## Al₃Co₂Na₅O₁₀ in C2/m
DFT-HSE06 results
calculated bandgap: 4.67 eV

## YbCl₂ in Fm3̄m
r²SCAN+rVV10 results
E_form: -2.65 eV atom⁻¹
measured: YbCl2 (Pbca): formation enthalpy = -184.5 kcal/mol, or -2.667 eV/atom (298 K, solution calorimetry)

## PtRuScLu in F4̄3m
DFT-r2SCAN results
net magnetization: 0.00 μB per atom

## AlLiNa₄S₄ in I222
DFT-r2SCAN results
electron effective mass m*: 0.33 m₀